{"compound": "monoclinic AuAl", "space_group": "P21/m, no. 11", "system": "off-center O on the Au site, the 2e Au site whose nearest neighbor is Al at 2.59 Å, cell with β = 92°", "method": "r²SCAN", "relaxation volume (240-site supercell) [Å³]": -3.8, "distance from the defect atom to the nearest Al atom [Å]": 1.80, "displacement of the O defect atom from the center of its site [Å]": 1.32, "Bader charge of the O defect atom [e]": -1.81}
{"compound": "zinc-blende AlAs", "space_group": "F-43m", "system": "vacancy of Al, in its lowest form at each charge", "method": "HSE06", "remark": "the spin is unsure; not checked against measurements", "transition level above the valence band top at a hydrostatic volume change of -1.5% (0/-1) [eV]": 0.728, "transition level above the valence band top at a hydrostatic volume change of +1.5% (0/-1) [eV]": 0.760, "transition level above the valence band top at +2% biaxial strain in the (001) plane in the most favourable orientation (0/-1) [eV]": 0.591, "transition level above the valence band top at -1% strain under uniaxial stress along [110] in the most favourable orientation (0/-1) [eV]": 0.670, "transition level above the valence band top at +1% strain under uniaxial stress along [110] in the most favourable orientation (0/-1) [eV]": 0.684}
{"compound": "amorphous SiO2 with 2.1 OSiMe3/nm² and 2.1 OH/nm²", "system": "band of the rock of CH3 bonded to Si (mixed with the bend of OH bonded to Si; antisymmetric Si-C stretch of CH3 bonded to Si; the highest in wavenumber of 3 such; 11 modes per cell), 1.5 nm² cell", "method": "r2SCAN+rVV10", "remark": "such values missed their lab check in r2SCAN+rVV10; one small patch, and a learned potential made the glass", "harmonic wavenumber of the band's lowest mode [cm-1]": 843, "harmonic wavenumber of the band's highest mode [cm-1]": 888, "harmonic wavenumber (as seen by a field normal to the surface) [cm-1]": 883, "harmonic wavenumber (as seen by a field parallel to the surface) [cm-1]": 864}
{"compound": "cubic Y2O3", "space_group": "Ia-3", "system": "vacancy of Y, in its lowest form at each charge", "method": "DD-r2SCAN", "remark": "its two charges lie on unlike sites or axes; not checked against measurements", "transition level above valence band (0/-3) [eV]": 2.45, "pressure coefficient of the transition level's height above the valence band (0/-3) [meV/GPa]": 19, "pressure coefficient of the transition level's depth below the conduction band (0/-3) [meV/GPa]": 10}